Calculated properties

- RP Sr4Zr3O10, P21/c, stress-free: PBEsol (remark: not checked against measurements; the Ruddlesden-Popper cell can't hold tilts that may lower it) lowest zone-center optical phonon (34-atom cell, no LO-TO splitting) 66 cm-1, highest zone-center optical phonon (34-atom cell, no LO-TO splitting) 770 cm-1
- rutile-structured TiO2 with Ti-site Ge substitution (6 in 8 f.u.), one quasi-random cell, stress-free, space group Imm2: PBEsol (remark: not checked against measurements) lowest zone-center optical phonon (24-atom cell, no LO-TO splitting) 30 cm-1, highest zone-center optical phonon (24-atom cell, no LO-TO splitting) 820 cm-1